DFT results

We ran r2SCAN+rVV10 shifted to the HSE06 gap on orthorhombic TeO2 (Pnma, #62) and found that its refractive index at 589 nm (along a) is 2.41, its refractive index at 589 nm (along b) is 2.46 and its refractive index at 589 nm (along c) is 2.06. As measured, TeO2 (P41212) has a refractive index of 2.26 (in the basal plane) and a refractive index of 2.41 (along c).
When HfMo4 (C2/m) is calculated with r2SCAN, the interband ε2 (3 eV) is 22 and the interband ε2 (5 eV) is 15.
We ran r2SCAN+U on trigonal NiPbAtO6 (P312, #149) and found that its nearest neighbours (Ni–O) is 2.05 Å, its nearest neighbours (At–O) is 2.08 Å and its nearest neighbours (Pb–O) is 2.22 Å.
When monoclinic Co6FeZr2 (C2/m, #12) is calculated with r2SCAN, the field gradient Vzz (Zr) is 4.89 ×10²¹ V/m², the field gradient's asymmetry (Zr) is 0.26, the quadrupole coupling size (Zr) is 20.8 MHz, the highest NQR line (Zr) is 6.16 MHz, the field gradient Vzz (Fe) is -3.54 ×10²¹ V/m² and the field gradient's asymmetry (Fe) is 0.89.
We ran r2SCAN on tetragonal Au6CuCr (P4/mmm, #123) and found that its field gradient Vzz (Cu) is 0.18 ×10²¹ V/m², its field gradient's asymmetry (Cu) is 0.00, its quadrupole coupling size (Cu) is 0.944 MHz and its highest NQR line (Cu) is 0.472 MHz.
We ran r2SCAN on orthorhombic In8Pd2Ni3 (Cmmm, #65) and found that its permittivity at 633 nm (ε1) is -1.7 and its permittivity at 633 nm (ε2) is 12.
When CaAl4Si2O10(OH)2 (Cc) is calculated with r2SCAN, the electrons per atom (filled shells, O 2p) is 5.2 and the band centre from the valence band top (filled shells, O 2p) is -2.85 eV.
We ran r2SCAN+rVV10 on triclinic C16H32Co3N6O16S2 (P-1, #2) and found that its mean Bader basin volume (N) is 10.5 Å³, its mean Bader basin volume (H) is 4.9 Å³, its mean Bader basin volume (Co) is 9.8 Å³, its mean Bader basin volume (C) is 6.9 Å³, its mean Bader basin volume (O) is 15.4 Å³ and its mean Bader basin volume (S) is 3.5 Å³.